First-principles data

[PET-OMat-S (machine-learned potential)] Ca3HfPd4 in P4/mmm, Ti substituting for Hf, 1 in 4: ΔE_sub = 0.62 eV
[DFT-HSE06] lanthanum iridium oxide La5Ir2O12 in C2/m, monoclinic, substitutional Sn on the Ir site (Sn_Ir), 1 out of 4: ΔE_sub = -2.77 eV
[DFT-r2SCAN] lead sulfide (PbS) in P21/m, monoclinic, substitutional Sn on the Pb site (Sn_Pb) (6-fold site), 1 out of 16: ΔE_sub = 0.37 eV
[DFT (LDA)] chalcopyrite copper indium telluride, substitutional Tl on the In site (Tl_In), 1 out of 10 (remark: doubtful: it includes the strain energy of another functional's geometry): ΔE_sub = 0.58 eV
[DFT-HSE06] eta-Cr3Nb3C, substitutional W on the Cr site (W_Cr) (6-fold site), 1 out of 12: ΔE_sub = -1.00 eV
[r2SCAN+SOC] HfCuZn intermetallic in P31m, trigonal, substitutional Cd on the Cu site (Cd_Cu) (next to 6 Hf and 3 Zn), 1 out of 9: ΔE_sub = 1.12 eV
[MACE-MPA-0 (machine-learned potential)] Sc10Ge3Te3 in P-62m, hexagonal, substitutional Zr on the Sc site (Zr_Sc) (next to 3 Ge, 10 Sc and 2 Te), 1 out of 20: ΔE_sub = 0.30 eV
[PET-OMAD-S (machine-learned potential)] rock-salt indium arsenide, substitutional Hg on the In site (Hg_In), 1 out of 16: ΔE_sub = 0.59 eV
[DFT-r2SCAN] hafnium tantalum vanadium carbide HfTa4VC4 in P2/m, monoclinic, substitutional N on the C site (N_C) (next to 2 Hf, 3 Ta and 1 V), 1 out of 16: ΔE_sub = -1.15 eV
[SG4] HfIrAl5 intermetallic in P4/mmm, tetragonal, substitutional Ta on the Hf site (Ta_Hf), 1 out of 4: ΔE_sub = 1.20 eV
[MACE-MPA-0 (machine-learned potential)] potassium orthostannate (K4SnO4) in P-1, triclinic, substitutional Sr on the K site (Sr_K) (site 4 of 4), 1 out of 16: ΔE_sub = -2.05 eV
[DFT-r2SCAN] AgCuSn intermetallic in F-43m, cubic, substitutional In on the Ag site (In_Ag), 1 out of 8: ΔE_sub = -0.47 eV
[DFT-HSE06] CaCsAt3 in P63/mmc, hexagonal, substitutional Rb on the Cs site (Rb_Cs), 1 out of 6 (remark: doubtful: a reported test of magnetic order or of stability may not show what is said of it): ΔE_sub = 0.30 eV
[PET-OMAD-S (machine-learned potential)] SnAg2BaS2Se2 in C2, monoclinic, substitutional I on the Se site (I_Se), 1 out of 8: ΔE_sub = 0.59 eV
[DFT-r2SCAN] Sr5RhAg2 intermetallic in P-1, triclinic, substitutional Pt on the Rh site (Pt_Rh), 1 out of 4: ΔE_sub = -1.60 eV
[DFT-HSE06] NbO-type tungsten mononitride, substitutional O on the N site (O_N), 1 out of 12: ΔE_sub = -2.11 eV